DFT-HSE06 gives the boron–gallium complex (B_Si–Ga_Si) in diamond cubic Si in Fd-3m, #227 (lowest-energy configuration for each charge state) (remark: the spin is unsure) a thermodynamic transition level ε(0/-1) relative to the valence band maximum at a hydrostatic volumetric strain of -1.5% of 0.166 eV, a thermodynamic transition level ε(0/-1) relative to the valence band maximum at a hydrostatic volumetric strain of +1.5% of 0.277 eV, a (0/-1) transition level above the valence band maximum under +2% biaxial (001) in-plane strain, for the lowest-energy orientation of 0.151 eV, an ε(0/-1) − E_VBM for the lowest-energy orientation under [110] uniaxial stress at -1% strain of 0.127 eV and an ε(0/-1) − E_VBM for the lowest-energy orientation under [110] uniaxial stress at +1% strain of 0.199 eV. LDA on r2SCAN geometries gives the (11-20) inversion domain boundary with the IDB* structure in SiC in P63mc, #186 (remark: not checked against measurements) a planar fault energy of 564 mJ/m². HISS predicts that tellurium on the oxygen site (Te_O) in monoclinic HfO2 (oxygen site having 4 hafnium neighbours, mean distance 2.20 Å, excess of spin-up over spin-down worth 1 μB at charge +5 and 0 μB at charge +4, charge +4 relaxed to a metastable form) (remark: it has rearranged away from the named sites; one charge is never the lowest (negative U); an unsure charge correction; the host also self-traps holes; such values missed their lab check) has a vertical PL energy, valence band hole captured by the defect at q = +4 of 0.61 eV and a vertical photoionisation energy for hole release from charge state +5 of 2.61 eV. r2SCAN-D4//ωB97X-D3(BJ) predicts that the dissociative ionization channel e⁻ + [ZnBr2]2(g) → ZnBr2⁺(g) + ZnBr2(g) + 2 e⁻ (remark: not checked against measurements) has an E_th (thermochemical, 0 K) of 11.31 eV. transition-state theory on rev-vdW-DF2//r2SCAN+rVV10 gives tetrakis(dimethylamido)hafnium adsorbed on a full inhibitor layer of butanethiol (bound by BuSH + OH* → C4H9S* + H2O; 4.1 per nm²), less one molecule per cell, on amorphous MoO3, OH coverage 4.1 nm⁻² (native MoOx model) (1.46 nm² surface unit cell) (remark: not checked against measurements; one patch of a glass that a learned potential made; with estimated vibrations) an Arrhenius E_des for intact molecular desorption at 250 °C of 0.76 eV, a log10 of the molecular desorption rate constant in s⁻¹ at 150 °C of 10.0, a log10 of the molecular desorption rate constant in s⁻¹ at 250 °C of 11.8 and a log10 of the molecular desorption rate constant in s⁻¹ at 350 °C of 12.9. r2SCAN+rVV10 gives the reaction P=O + HF → P(F)-OH of one molecule with one P=O bond in Si32P4O74 model of phosphosilicate glass with one phosphorus atom per eight silicon atoms (at one 1.45 Å bond picked as typical, with the attacked P bonded to O at 1.45, O at 1.55, O at 1.55 and O at 1.59 Å, and the double bond's O to 1 P, with the molecule beside it, before it reacts) (remark: the glass is a bond-switching model) a QTAIM charge of the attacked P center of 3.79 e, a partial charge on the double bond's oxygen from Bader analysis of -1.48 e, a Bader charge of the molecule-derived F of -0.81 e and a partial charge (Bader) on the transferred H of 0.76 e. HSE06 ΔSCF on r2SCAN geometries predicts that an O atom (neighbours In at 2.08 Å (which has 4 O), In at 2.10 Å (5 O), In at 2.23 Å (5 O), In at 2.56 Å (6 O)) in amorphous InGaZnO4 of low density (4.75 g/cm³) (defect-free, quenched sample 1) (remark: not checked against measurements; a learned potential made the glass) has an O 1s XPS binding energy shift vs. the mean over O atoms in the defect-free film of -0.05 eV. r2SCAN + Boltzmann transport with a constant mean free path predicts that YNi4P2 in P42/mnm (r2SCAN structure) (remark: this method missed its lab check) has a normal Hall coefficient at 295 K (low field along a, negative for n-type conduction) of 1.29 ×10⁻¹⁰ m³/C, a low-field ordinary Hall coefficient R_H at 295 K for B ∥ c of 7.11 ×10⁻¹⁰ m³/C and an ordinary Hall effect (OHE) coefficient averaged over orientations at 295 K (weak field, negative for electrons) of 3.23 ×10⁻¹⁰ m³/C. r2SCAN+rVV10 gives the reaction O-H* + HfCl4 → O-HfCl3* + HCl on (101) surface of α-cristobalite SiO2 with 4.9 single Si-OH groups per nm² (1.63 nm² surface unit cell) (remark: not checked against measurements) a reaction energy with the products still adsorbed, referenced to the separated reactants of -0.81 eV, a reaction energy including product desorption, relative to the separated reactants of -0.47 eV, an energy of the separated products relative to the separated reactants, with surface annealing of -0.61 eV and an energy of desorption of the volatile product of 0.34 eV. r2SCAN on HSE06 geometries gives the aluminum–vacancy complex (Al_Ga–v_Ga) in wurtzite GaN in P63mc, #186 (charge -2, spin 1/2, about C1 symmetry, nucleus: Ga with 4 N at 1.94 to 1.96 Å, 4.74 Å from the atom with the most spin) (remark: the isotropic part lacks core polarization; in a test radical the isotropic part was over 25% off the all-electron value) a ⁶⁹Ga isotropic hyperfine coupling of 7.11 MHz and a b(⁶⁹Ga) (axial hf term, A∥ = a + 2b) of 1.99 MHz. r2SCAN on r2SCAN+rVV10 geometries gives an I atom (bonded to Hf) of intact adsorbed HfI4 on Mo(110), with half a layer of O in threefold hollows (2×1) (coverage 0.89 per nm²) a ground-state QTAIM charge of I of -0.56 e. RPBE//rev-vdW-DF2 gives CHCC adsorbed on Si-terminated ZrSi2(021) (axes c < a < b) (remark: the same calculation in rev-vdW-DF2 missed its lab check) a ΔE_f [CH4(g)/H2(g) reference] of 4.63 eV. r2SCAN+rVV10 gives the reaction Si-H + H2 → Si-H + H2 of one molecule with one Si-H bond in hydrogenated amorphous silicon (a-Si:H) containing 10% hydrogen (H12Si108 supercell) (at one 1.49 Å bond picked for a low transition state, with the attacked Si bonded to 2 H and 2 Si, and the leaving H to 1 Si) (remark: this method missed its lab check on reaction energies; a learned potential made the glass; some cells of the glass have a lower form; an exchange, so it measures only a rearrangement of the glass) an energy change on reaction (starting from the free gas and the empty glass, by-product lost to the gas phase, negative if energetically favoured) of 0.00 eV. DFT-PBEsol gives anatase TiO2:Sc,H (1 Sc replacing Ti, 1 interstitial H, 8-formula-unit cell) (stress-free Cm phase, most stable arrangement tested, ideal anatase frame with a ≤ b) (remark: the same calculation in PBEsol on the r2SCAN+rVV10 structure missed its lab check) an optical dielectric constant ε_opt (E ∥ a) of 6.47, a high-frequency dielectric constant along b of 6.06 and an optical-frequency dielectric constant for E ∥ c of 5.82. optB88-vdW//r2SCAN+rVV10 gives the reaction SiMe3Cl → C3H8ClSi* + H* (by C-H scission; SiMe3Cl = chlorotrimethylsilane) on bare Ru(0001) (1.01 nm² cell) (remark: r2SCAN+rVV10 missed its lab check on barriers) an activation barrier relative to the adsorbed state of 0.72 eV and an E_TS relative to the separated reactants of -0.04 eV. transition-state theory on HSE06-D3(BJ)//r2SCAN+rVV10 with a ωB97M-V cluster correction gives the reaction Ge2H6(g) → GeH3* + GeH3* (dissociative adsorption) at two bonded surface atoms (bare Ge and bare Ge) on otherwise H-saturated Ge(110) (surface cell area 1.36 nm²) (remark: r2SCAN+rVV10 missed its lab check on barriers) a common logarithm of the barrier-crossing frequency per free site, in s⁻¹, from the gas at 1 Torr and 300 °C of -2.4, a common logarithm of the barrier-crossing frequency per free site, in s⁻¹, from the gas at 1 Torr and 400 °C of -1.8, a common logarithm of the barrier-crossing frequency per free site, in s⁻¹, from the gas at 1 Torr and 500 °C of -1.3, a log k (base 10, s⁻¹) referenced to the adsorbed state, T = 300 °C of 4.3, a log k (base 10, s⁻¹) referenced to the adsorbed state, T = 400 °C of 5.5 and a log k (base 10, s⁻¹) referenced to the adsorbed state, T = 500 °C of 6.4.